Crystal  Symmetry  Functional  G [GPa]  Young's modulus (Y) [GPa]
2H-vanadium(IV) selenide  -  r²SCAN+D4  23  57
Au₂CuLa₄As₈  P2, no. 3  r2SCAN  37  95
HgCo3Si4O11Cl2  Cm  r²SCAN+U+rVV10  34  86
La3ZnAlSeS6  P21  r²SCAN+rVV10  32  82